DFT results

We ran rev-vdW-DF2 on the reaction Ru(C2H5)Cp(CO)2* → Ru(C2H5)(CO)2* + (Cp)* on Ru(0001) precovered with 3.8 NH per nm² (1.59 nm² of surface per periodic cell) (remark: this method missed its lab check on clean surfaces' barriers; DFT didn't follow the whole path; the clean surface's value is doubtful; it binds differently on the clean surface) and found that its TS energy shift, covered minus clean surface, gas-referenced is 0.51 eV.

We ran RPBE//rev-vdW-DF2 on the dissociation of adsorbed N2O to adsorbed NO and N on Rh(111) with 1.9 preadsorbed acetylacetonate ligands per nm² (1.57 nm² cell, acac: acetylacetonate) (remark: the clean surface's cell may differ in width) and found that its TS energy shift, covered minus clean surface, gas-referenced is 0.16 eV.